compound	space group	system	theory	remark	result	expt.
Li2MgSnS4	P2/m	-	PET-OMat-S (machine-learned potential)	-	shear modulus (Hill average) 31.98 GPa; Young's modulus (Hill average) 78.67 GPa; Poisson's ratio (Hill average) 0.230; longitudinal speed of sound in a polycrystal 5.315 km/s; transverse speed of sound in a polycrystal 3.147 km/s; elastic Debye temperature 393.6 K	-
Ca2Co3Au	R-3m	-2% biaxial strain in the (10-10) plane	PBEsol+SOC	-	magnetic moment 0.61 μB per atom	-
barium hafnium sulfide (BaHfS3)	R-3c	-	DFT-r2SCAN	-	volume 24.7 Å³ per atom	-
Co4Al2InGe	Pmmm	-	PET-OMat-S (machine-learned potential)	-	volume 12.7 Å³ per atom	-
Ge3Si2	R-3m	-	optB88-vdW	-	computed band gap 0.40 eV	Si0.4Ge0.6 (alloy, amorphous): optical gap = 1.53 eV (film, hydrogenated (about 10 at.% H), E04 gap (absorption 10^4 cm-1), photothermal deflection spectroscopy)
YHfInGa	F-43m	-	DFT (LDA)	-	density of states within about 0.2 eV of the Fermi level 0.995 states/eV per atom; mean Fermi velocity 3.593 10⁵ m/s	-
sodium tribromide (NaBr3)	P-1	-	DFT-HSE06	-	lowest optical phonon at the zone centre (negative if imaginary) 21.72 cm⁻¹	-
Cu4TiTe2S2	Fmm2	-	DFT-HSE06	-	highest zone-centre vibration of the computed cell 384.9 cm⁻¹; energy of mixing from Cu4TiS4 and Cu4TiTe4 in the I-42m structure 35.52 meV/atom	-
Cs2PtS2	Immm	-	DFT-PBEsol	-	formation energy -0.98 eV per atom	-
AcBr2I	Cmcm	+3% uniaxial strain along [010]	DFT-PBEsol	without LO-TO splitting	highest zone-center phonon 145 cm⁻¹	-
Ni2CuIn	I-4m2	-	DFT-PBEsol	-	elastic constant C13 148.0 GPa; elastic constant C33 198.1 GPa; elastic constant C44 76.53 GPa; Drude plasma energy (mean over directions) 5.573 eV; Drude plasma energy (in the basal plane) 5.122 eV; Drude plasma energy (along c) 6.380 eV	-
HfTiTe4	P2/m	at 1.5 GPa	r²SCAN+D3(BJ)	-	density of states within about 0.2 eV of the Fermi level 0.326 states/eV per atom	-